glassy GeS2, one CH4 molecule, static structure, most stable location in one simulation box, center-to-nearest-atom distance in undisturbed glass: 3.28 Å, shortest contact: H···S 2.98 Å by r2SCAN+rVV10 (remark: a learned potential made the glass) -> 13th largest harmonic wavenumber of the guest species with the host immobilized 140 cm⁻¹, 14th largest harmonic wavenumber of the guest species with the host immobilized 100 cm⁻¹, 15th largest harmonic wavenumber of the guest species with the host immobilized 90 cm⁻¹
glassy ZnSnO3, one H2O molecule, static structure, most stable location in one simulation box, center-to-nearest-atom distance in undisturbed glass: 2.42 Å, shortest contact: H···O 1.71 Å by r2SCAN+rVV10 (remark: a learned potential made the glass; for the intact gas, which may also react with the glass; the energy may include a settling of the glass; a lower site may be missing) -> 7th largest harmonic wavenumber of the guest species with the host immobilized 330 cm⁻¹, 8th largest harmonic wavenumber of the guest species with the host immobilized 320 cm⁻¹, 9th largest harmonic wavenumber of the guest species with the host immobilized 280 cm⁻¹
amorphous Zr2Al2O7, one Kr atom, at one cell's bottleneck, in a ring of 2 Al, 3 Zr and 5 O atoms, centred 1.44 Å from the nearest atom of the undisturbed glass, closest contact Kr to O 2.47 Å, at the transition state by r2SCAN+rVV10 (remark: a learned potential made the glass; bonds of the glass change; a lower path may be missing) -> highest harmonic frequency from the guest-only partial Hessian 260 cm⁻¹, ω_harm of the guest (2nd highest mode, fixed host) 190 cm⁻¹
a-SiOₓ (x = 1.75, Si40O70 model), one He atom, at one cell's bottleneck, in a ring of 10 Si and 9 O atoms, centred 2.19 Å from the nearest atom of the undisturbed glass, closest contact He to O 2.36 Å, at the transition state by r2SCAN+rVV10 (remark: the glass is a bond-switching model) -> highest harmonic frequency from the guest-only partial Hessian 460 cm⁻¹, ω_harm of the guest (2nd highest mode, fixed host) 240 cm⁻¹
organosilicate glass (SiCOH) with CH3/Si = 1 (Si22C22O33H66 model), one Kr atom, at the TS, bottleneck of one cell, d(center–nearest atom) = 1.96 Å in the unperturbed host, guest–host d_min = 2.66 Å for Kr···H by r2SCAN+rVV10 (remark: the glass is a bond-switching model) -> highest harmonic frequency from the guest-only partial Hessian 120 cm⁻¹, ω_harm of the guest (2nd highest mode, fixed host) 80 cm⁻¹
glassy MgAl2O4, one He atom, static structure, most stable location in one simulation box, center-to-nearest-atom distance in undisturbed glass: 2.47 Å, shortest contact: He···Al 2.49 Å by r2SCAN+rVV10 (remark: a learned potential made the glass) -> highest harmonic frequency from the guest-only partial Hessian 380 cm⁻¹, ω_harm of the guest (2nd highest mode, fixed host) 300 cm⁻¹, 3rd highest guest harmonic frequency in the frozen-host approximation 210 cm⁻¹